| Formula | Space group | System | Theory | Remark | Result |
|---|---|---|---|---|---|
| Sr2Pd3AuGa4 | P-4m2 | Cd substituting for Ga (site 1 of 3), 1 in 16 | DFT (r2SCAN) | - | mean density of states in a window of roughly ±0.4 eV centred on E_F 0.465 states/eV per atom |
| orthorhombic As2 Ga3 Sb1 | Cmc2_1, No. 36 | (110) surface, t_film = 4.0 Å | hybrid DFT (HSE06) | - | mean nearest-neighbour (NN) spacing 2.440 Å; vertical distance between the film's topmost and bottommost nuclei 3.181 Å; smallest interatomic separation 2.404 Å |
| rhombohedral Ag4 In1 | R-3m, No. 166 | (10-11) surface, t_film = 7.7 Å | mBEEF | doubtful: it includes the strain energy of another functional's geometry | surface energy γ 0.49 J m⁻² |
| hexagonal Ge1 Si2 Ta3 Zr3 | P-62m, No. 189 | - | PET-OMAD-S (machine-learned potential) | - | volume 17.8 Å3/atom |
| monoclinic Ga1 Ni8 Pt2 | C2/m, No. 12 | (110) surface, t_film = 10.4 Å | HISS | - | magnetic moment per atom 0.70 μ_B/atom |
| triclinic F1 Li1 Ni1 O4 S1 | P-1, No. 2 | neutral sulfur monovacancy (V_S), 32 atoms per supercell, pure elements as reference | DFT (r2SCAN) | - | defect formation enthalpy ΔH_f 9.76 eV |
| cubic Mn2FeGa | - | (110) surface, t_film = 4.0 Å | hybrid DFT (HSE06) | doubtful | E_vac − E_F 4.32 eV |
| monoclinic F4 Na1 V1 | P2_1/c, No. 14 | (001) surface, t_film = 11.0 Å | hybrid DFT (HSE06) | - | calculated VBM–CBM gap 2.99 eV |
| Zr4NbZn3 | P4/mmm | Cr substituting for Nb, 1 in 4 | DFT (r2SCAN) | - | mean density of states in a window of roughly ±0.4 eV centred on E_F 0.810 states/eV per atom |
| tetragonal Ta5 W1 | P4/mmm, No. 123 | (110) surface, t_film = 6.9 Å | DFT (LDA) | doubtful: it includes the strain energy of another functional's geometry | surface energy γ 3.11 J m⁻² |
| hexagonal B6 Cr1 V2 | P6/mmm, No. 191 | - | DFT-PBEsol | - | single-crystal elastic constant C13 147.3 GPa; single-crystal elastic constant C33 362.2 GPa; single-crystal elastic constant C44 217.6 GPa; largest single-site spin moment (m_max) 0.924 μB; Voigt-Reuss-Hill Poisson ratio ν_VRH 0.183; polycrystalline P-wave velocity 10.41 km/s |
| monoclinic Al1 O3 V1 | C2/m, No. 12 | - | DFT-PBEsol | doubtful: the cell and its end members may not have kept one structure | excess enthalpy over a mechanical mixture of C2/m Al2O3 and C2/m V2O3 85.61 meV/atom |